DFT results

crystal & space group & system & functional & surface energy [J/m2] \\
\hline
CaNiIn2 & Cmcm & (041) surface, no spin & r²SCAN & 0.92 \\
neodymium chromium iridium oxide Nd8Cr7IrO24 & P-1 & (02-3) facet & r2SCAN+U & 1.61 \\
orthorhombic barium silicide(001) slab & - & - & r²SCAN & 0.48 \\
La2CdSe4 & Fd-3m & (210) surface & r2SCAN+rVV10 & 0.62 \\
Cs4SrBr6 & R-3c & (21-31) surface & r2SCAN+rVV10 & 0.25 \\
MgCd2Te2S & Cmc21 & (310) surface & r2SCAN+rVV10 & 0.41 \\
Sc-Au-Zn compound Sc2AuZn & P4/mmm & (111) facet & r2SCAN+rVV10 & 1.57 \\
calcium iron nitride Ca2Fe2N3 & C2/m & (111) facet & r²SCAN & 1.13 \\
iron aluminum silicide Fe3Al2Si4 & Cmcm & (112) facet, treated as non-magnetic & r²SCAN & 2.02 \\
zirconium nitride Zr5N2 & C2/c & (11-1) facet & r²SCAN & 2.02 \\
AgCuHgSnSe4(102) slab & I-4 & - & r²SCAN & 0.36 \\
LiSrBS3 & Pnma & (010) surface & r²SCAN & 0.36 \\